First-principles data

Task: estimate the a collision-limit estimate on r2SCAN-D4//PBE0-D3(BJ) result for the gas-phase reaction SnMe3(OtBu) → SnMe3 + OtBu (remark: not checked against measurements).
Answer: log10 of an upper bound on the high-pressure rate constant in s⁻¹ (200 °C) -16.6, log10 of an upper bound on the high-pressure rate constant in s⁻¹ (300 °C) -10.3 and log10 of an upper bound on the high-pressure rate constant in s⁻¹ (400 °C) -5.9

Task: estimate the HSE06 ΔSCF on r2SCAN+rVV10 geometries result for an O atom (bonded to Mo) of intact adsorbed MoO2Cl2 on bare monoclinic HfO2(-111) (coverage 0.76 per nm²) (remark: its lab check passed, but had no case like this).
Answer: core-level O 1s binding energy (from the vacuum level of the adsorbate-free surface, calibrated to one measured line) 536.29 eV and core-level O 1s binding-energy shift (relative to the substrate's own line) 0.81 eV

Q: What does r²SCAN give for the 12 non-hydroxyl O atoms (those within 4 Å of the defect) at interstitial H (charge +1; as a hydroxyl; nearest metals Zn at 2.3 Å, Ga at 2.4 Å, Ga at 2.7 Å, Zn at 2.9 Å and Zn at 3.1 Å) in amorphous In-Ga-Zn oxide (In:Ga:Zn = 1:1:2) (remark: not checked against measurements; a learned potential made the glass; includes a lasting rearrangement of the glass; without the cell's charged background, about 0.2 eV higher per unit of positive charge)?
A: The mean initial-state O 1s binding-energy shift (relative to the same atoms without the defect) is 0.24 eV.

Task: estimate the PBEsol on rescaled r2SCAN geometries result for osmium (No. 194) (remark: not checked against measurements).
Answer: bulk ballistic conductance per area at 300 K (along [1-210]) 1.19 ×10¹⁵ S/m²

Task: estimate the r2SCAN+rVV10 result for single Au atom on freestanding pristine monolayer 1H-MoS2 (remark: not checked against measurements).
Answer: barrier to pass through the sheet from where it lands 6.14 eV

Q: What does B2GP-PLYP-D3(BJ)//ωB97X-D3(BJ) give for the gas-phase dissociative ionization e⁻ + GeH(NH2) → Ge(NH2) + H⁺ + 2 e⁻ (remark: not checked against measurements)?
A: The thermochemical threshold energy at 0 K is 16.43 eV.

Q: What does HSE06 give for Pt at an interstitial site in corundum (aluminum(III) oxide) (most favourable atomic arrangement for each defect charge) (remark: not checked against measurements)?
A: The transition level above valence band (+1/0) is 4.01 eV, the pressure coefficient of the transition level's height above the valence band (+1/0) is 22 meV/GPa and the pressure coefficient of the transition level's depth below the conduction band (+1/0) is 29 meV/GPa.

Task: estimate the r²SCAN result for a freestanding 0.73 nm (11-20) film of tungsten monocarbide (No. 187) (5 atomic layers thick, [1-100] transport direction, T = 300 K) (remark: not checked against measurements; magnetic here, unlike the bulk, perhaps spuriously; functionals differ widely on its moments).
Answer: ballistic conductance per width 2.67 G₀/nm, ballistic conductance per cross-sectional area 0.284 ×10¹⁵ S/m², ratio to the bulk's ballistic conductance per area 1.07, ratio to the bulk's conductivity (at the same constant relaxation time) 0.739 and share of the ballistic conductance in the majority spin channel 62 %